First-principles data

Calculations on the band of the O-H stretch of hydrogen-bonded OH bonded to Hf (one mode per cell) at the reacting site before the step O-Hf(C5H5)(OH)2* + H2O → O-Hf(OH)3* + CpH (earlier: HfCp(NMe2)3 binds at O-H and loses NMe2 as HNMe2, then H2O replaces the grafted group's NMe2 with OH, releasing HNMe2 (twice)) on SiO₂(101) (α-cristobalite, 4.9 single silanols/nm²) (cell area 1.6 nm²) with PBEsol (remark: such values missed their lab check in r2SCAN+rVV10) yield a wave number (harmonic) of 3412 cm^-1.